Computed values

Compound	Method	Remark	Thermodynamic energy threshold E<sub>thr</sub> at 0 K [eV]
dissociative electron attachment to gas-phase SiHBrI<sub>2</sub> yielding SiHI<sub>2</sub>⁻ + Br	CCSD(T)//ωB97X-D3(BJ)	not checked against measurements	0.91
dissociative attachment (e + CuO → Cu + O⁻, gas phase)	PBE0-D3(BJ)//ωB97X-D3(BJ)	not checked against measurements	1.33
gas-phase dissociative ionization e⁻ + Si(NMe2)3(OMe) → Si(NMe2)3 + OCH3⁺ (rearranged) + 2 e⁻	B2GP-PLYP-D3(BJ)//ωB97X-D3(BJ)	not checked against measurements	12.35
gas-phase dissociative electron attachment e⁻ + SiCpH3 → SiH3⁻ + Cp	ωB97M-V//ωB97X-D3(BJ)	not checked against measurements	1.56
the gas-phase ion-pair formation e⁻ + IrO2I2 → IrO2I⁺ + I⁻ + e⁻	CCSD(T)//ωB97X-D3(BJ)	not checked against measurements; some of this molecule's thresholds have a large triples correction	7.03
dissociative ionization of gas-phase GeH<sub>2</sub>Cl<sub>2</sub> by electron impact to give GeH<sub>2</sub>Cl⁺ + Cl + 2e⁻	r2SCAN-D4//ωB97X-D3(BJ)	not checked against measurements	12.13
gas-phase dissociative ionization e⁻ + BaMe → Ba⁺ + CH3 + 2 e⁻	PBE0-D3(BJ)//ωB97X-D3(BJ)	not checked against measurements	7.05
dissociative electron attachment to gas-phase CI<sub>3</sub> yielding CI<sub>2</sub>⁻ + I	r2SCAN-D4//ωB97X-D3(BJ)	not checked against measurements	-0.40